Calculated properties

| Compound | Space group | System | Theory | Remark | Sc 2p core-level shift relative to the same site in the perfect crystal [eV] | Sc 2p XPS chemical shift vs. the mean of all scandium sites in the defect-free crystal [eV] | Initial-state Sc 2p binding-energy shift with respect to the corresponding site in the pristine crystal [eV] | Final-state relaxation contribution to the Sc 2p BE shift from the perfect-lattice value at the same site [eV] |
|---|---|---|---|---|---|---|---|---|
| cubic Sc2O3 | Ia-3 | F on O's site next to a vacancy of Sc, charge -2, on the Sc site with 6 O at 2.12 Å, atom: Sc with 5 O at 1.97 to 2.18 Å and 1 F at 2.24 Å, 2.2 Å from the defect | r2SCAN ΔSCF | such values missed their lab check, which had only other elements | -0.45 | -0.47 | -0.48 | 0.03 |